DFT results

Q: What does DFT-r2SCAN give for RuAgZn2 (space group No. 123)?
A: The real part of the dielectric function at 633 nm is 2.3 and the imaginary part of the dielectric constant at a wavelength of 633 nm is 15.

Q: What does DFT-r2SCAN give for Ba2Pt6AlAs (space group No. 166)?
A: The C11 is 177 GPa, the C12 is 89.3 GPa, the C13 is 86.0 GPa, the C33 is 147 GPa, the C44 is 19.8 GPa and the C14 is -8.6 GPa.

Q: What does r2SCAN+U give for Ra2Fe(HP2O7)(P2O7) (space group No. 1)?
A: The O 2p orbital occupancy per atom is 5.1 and the oxygen 2p band centre (filled states only, valence band top at zero) is -2.83 eV.

Task: estimate the r2SCAN+U result for KV(HPO3)2 (space group No. 36).
Answer: bulk modulus B_0 55 GPa